{"formula": "Na2CdSnS4", "sg": "I-4", "xc": "r2SCAN + SOC", "r²SCAN energy gap with spin-orbit interaction [eV]": 2.42}
{"formula": "Ba2 O5 Sc2", "sg": "C2/c, no. 15", "xc": "DFT-HSE06", "calculated E_g [eV]": 4.74}
{"formula": "Pd3 Sc1", "sg": "P63/mmc, no. 194", "xc": "DFT-r2SCAN", "reflectivity at 450 nm [%]": 59, "reflectivity at 550 nm [%]": 59, "reflectivity at 633 nm [%]": 50, "reflectivity at 650 nm [%]": 49}
{"formula": "C1 Nb3 Ni1", "sg": "Cmcm, no. 63", "xc": "DFT-r2SCAN", "ħω_p [eV]": 3.18, "Fermi velocity v_F (rms) [×10⁵ m/s]": 2.84, "ρ_0 × λ [×10⁻¹⁶ Ω m²]": 15.3, "lowest plasma frequency ω_p [eV]": 2.50, "ħω_p (max) [eV]": 3.97, "product of bulk resistivity and mean free path (ρ_0λ) along the optimal axis [×10⁻¹⁶ Ω m²]": 9.99}
{"formula": "Nb1 Se8 Ti3", "sg": "R-3m, no. 166", "xc": "r2SCAN+rVV10", "Ti 3d orbital occupancy per atom": 2.7, "Ti 3d-band center vs. E_F (occupied states) [eV]": -2.97, "Nb 4d orbital occupancy per atom": 4.0, "Se 4p orbital occupancy per atom": 4.4, "Se 4p-band center vs. E_F (occupied states) [eV]": -3.14}
{"formula": "ordered In0.25Al0.75As", "sg": "P-43m, no. 215", "xc": "DFT-r2SCAN", "As 4p orbital occupancy per atom": 3.9, "barycentre of the filled part of the As 4p band referenced to the valence band edge E_v [eV]": -2.51}
{"formula": "As4 Ba4 Mn1", "sg": "P42/nmc, no. 137", "xc": "DFT-HSE06", "calculated spin-resolved band gap (one channel) [eV]": 1.50}
{"formula": "Na2CaMnAl2(PO4)2(OH)2F4", "sg": "P-1", "xc": "r2SCAN+U", "E_f [eV per atom]": -2.87}
{"formula": "Si1 Ti2 Zr1", "sg": "Cmcm, no. 63", "xc": "DFT-r2SCAN", "resistivity–mean free path product along the worst axis [×10⁻¹⁶ Ω m²]": 31.4}
{"formula": "Ag1 Eu1", "sg": "Pnma, no. 62", "xc": "DFT-r2SCAN", "⟨V_Bader⟩(Eu) [Å^3]": 24.7, "⟨V_Bader⟩(Ag) [Å^3]": 33.0}
{"formula": "C1 Co2 Sc1 Si1", "sg": "Cmcm, no. 63", "xc": "DFT-r2SCAN", "colour parameter L*": 76, "CIE a*": 1, "b* value": 4, "C*": 4}
{"formula": "Fe1 In1 Mg1 O4", "sg": "Imma, no. 74", "xc": "r2SCAN+U", "DOS effective mass m_d* of the conduction band [m_0]": 11, "conduction band effective density of states N_c at 300 K [cm⁻³]": 9.2e+20, "energy separation to the next conduction band of the same spin [eV]": 0.00, "hole effective mass [m_0]": 1.8, "density of states effective mass of holes [m_0]": 3.2, "effective density of states in the valence band at 300 K [cm⁻³]": 1.5e+20}